Computed values

Calculations on Ru2Al3 in I4/mmm, no. 139 (at the lattice parameters of W2Al3) with GGA-PBEsol yield a room-temperature resistivity of 14.3 μΩ cm.
With r²SCAN, we obtain for B2 RhAl in Pm-3m a room-temperature resistivity of 4.2 μΩ cm.
With PET-OMAD-S (machine-learned potential), we obtain for Sr3La in Pm-3m, no. 221 an average volume per atom of 46.3 Å³/atom.
Calculations on HgMg2S3 in P3m1, no. 156 with WC yield a direction-averaged hole mass mh (harmonic mean) of 0.352 m0.